Simulation summary

| Crystal | Space group | System | Theory | Result |
|---|---|---|---|---|
| C<sub>18</sub>H<sub>10</sub>Cl<sub>2</sub>O<sub>2</sub>S<sub>2</sub> | P-1 | uniaxial strain ∥ [100]: +1.5% | rVV10 | strain energy 0.079 meV/atom; longitudinal stress in uniaxial tension (+) or compression (−) 0.158 GPa |
| 4H-silver | - | +2% strain along [11-20], no Poisson relaxation | MACE-MPA-0 (machine-learned potential) | strain energy 2.426 meV/atom; longitudinal stress in uniaxial tension (+) or compression (−) 2.049 GPa |
| ScRhCoSi<sub>2</sub> | C2 | uniaxial strain ∥ [100]: -1% | PET-OMat-S (machine-learned potential) | strain energy 1.123 meV/atom; longitudinal stress in uniaxial tension (+) or compression (−) -2.500 GPa |
| IrCuAl2 | Cmme | -0.8% uniaxial strain along [010] | PET-OMat-S (machine-learned potential) | strain energy 0.748 meV/atom; longitudinal stress in uniaxial tension (+) or compression (−) -2.261 GPa |
| Al3B4N6As | R3m | +1.6% biaxial strain in the (0001) plane | PET-MAD-S 1.6 (machine-learned potential) | strain energy 7.260 meV/atom; average in-plane stress (tensile positive) 7.863 GPa |
| TaWMoN<sub>3</sub> | R3 | uniaxial strain ∥ [0001]: -0.75% | MACE-MPA-0 (machine-learned potential) | strain energy 1.214 meV/atom; longitudinal stress in uniaxial tension (+) or compression (−) -5.035 GPa |
| Nb2Sn3S10 | C2/m | +3% shear strain between [010] and [100] | r²SCAN+D3(BJ) | strain energy 1.484 meV/atom; shear stress τ 1.282 GPa |
| ZrPtGe | Pnma | ε<sub>biax</sub> = -1% in the (001) plane | PET-OMat-S (machine-learned potential) | strain energy 3.201 meV/atom; average in-plane stress (tensile positive) -2.996 GPa |
| TaHf<sub>7</sub>N<sub>4</sub> | P3m1 | ε<sub>biax</sub> = +1.6% in the (0001) plane | PET-OMat-S (machine-learned potential) | strain energy 8.512 meV/atom; average in-plane stress (tensile positive) 5.431 GPa |
| MoRh<sub>3</sub>Al<sub>2</sub> | P4/mmm | uniaxial strain ∥ [001]: +1.5% | r2SCAN meta-GGA | strain energy 2.559 meV/atom; longitudinal stress in uniaxial tension (+) or compression (−) 3.570 GPa |
| SrCaY4O8 | Amm2 | -1.2% biaxial strain in the (001) plane | GGA-PBEsol | strain energy 3.302 meV/atom; average in-plane stress (tensile positive) -2.938 GPa |
| GdY<sub>2</sub>Ag<sub>3</sub>In<sub>3</sub> | Amm2 | ε<sub>biax</sub> = -0.5% in the (001) plane | PET-OMat-S (machine-learned potential) | strain energy 0.362 meV/atom; average in-plane stress (tensile positive) -0.507 GPa |